First-principles data

The (110) surface of Nb2Rh3Zn (space group P4/mmm) (8.1 Å film) was studied in DFT-PBEsol, where its workfunction equals 4.60 eV.
Within DFT (r2SCAN), the (100) facet of TaHfN (space group P4/nmm) (8.2 Å film) is found to have a workfunction of 3.42 eV.
Within DFT (r2SCAN), the (110) facet of ZnPd2Mg (space group P4/mmm) (8.3 Å film) is found to have a workfunction of 4.16 eV.
Within DFT (r2SCAN), the (110) surface of TaPt8 (space group I4/mmm) (5.9 Å film) is found to have a workfunction of 5.45 eV.
A (110) film of LuCd (about 13 Å thick, with Hg for the outermost Cd) was studied in DFT-PBEsol, where its workfunction equals 3.82 eV.
The (110) surface of CuAuSn (space group F-43m) (10.7 Å film) was studied in hybrid DFT (HSE06), where its workfunction equals 4.56 eV.
The (100) facet of strontium cobalt tungstate (Sr2CoWO6) (space group I4/m) (8.3 Å film) was studied in r2SCAN+rVV10 (remark: not the ground state), where its workfunction equals 4.28 eV.
The (100) facet of Ga2PdIrLa (space group P4/nmm) (4.3 Å film) was studied in MS0, where its workfunction equals 3.41 eV.